Compound & System & Theory & Remark & ¹⁷O quadrupole coupling C_Q (eQV_zz/h) [MHz] \\
\hline
low-density non-crystalline InGaZnO$_{4}$ (mass density 4.75 g/cm³) & O atom (bonded to 1 In, 1 Ga and 1 Zn; 3.42 Å from the defect) at an O vacancy (charge +2; the missing O was bonded to 1 Ga and 2 Zn; nearest metals Ga at 2.5 Å, Zn at 2.8 Å, Zn at 2.9 Å, In at 3.0 Å and Ga at 3.7 Å) & LAK on r²SCAN geometries & such values missed their lab check; a learned potential made the glass & 4.39 \\